Task: estimate the DFT-PBEsol result for Ba2CaS3 in Immm.
Answer: volume per atom 28.6 Å³/atom

Task: estimate the PBEsol+D3(BJ) result for Se substituting for O (4-fold site) in Pb3O4 in Pbam (1 in 16) (remark: doubtful: it includes the strain energy of another functional's geometry).
Answer: substitutional energy 2.78 eV

Task: estimate the DFT-PBEsol result for Mo2InGaO8 in C2 (remark: doubtful).
Answer: formation energy from the elements -1.80 eV/atom

Q: What does DFT-PBEsol give for Hf2V3W4 in Immm?
A: The average DOS within approximately ±0.4 eV of the Fermi level is 0.989 states/eV per atom and the energy relative to the composition-weighted average of Hf5W4 and V5W4 in their I4/mmm forms is 33.10 meV per atom.

Task: estimate the HISS result for the SrO2(010) surface in Immm (t_film = 10.9 Å) (remark: doubtful: it includes the strain energy of another functional's geometry).
Answer: γ_surf 0.87 J/m²

Q: What does DFT-HSE06 give for a neutral Cu vacancy (site 2 of 5) in LaCu10In in Pmmm (24-atom cell, from the pure elements) (remark: doubtful: it includes the strain energy of another functional's geometry)?
A: The formation enthalpy is 1.22 eV.

Q: What does DFT-r2SCAN give for a Ge_Al center in ScNiAl in P31m (sublattice concentration 1/9)?
A: The lattice constant a is 6.840 Å, the unit cell dimension c is 3.463 Å, the mean dopant-site bond length (CN = 12) is 2.830 Å and the change in average atomic volume is -0.466 %.

Q: What does DFT-PBEsol give for the (110) surface of TiNbWAl in P4mm (9.2 Å film)?
A: The work function is 4.73 eV.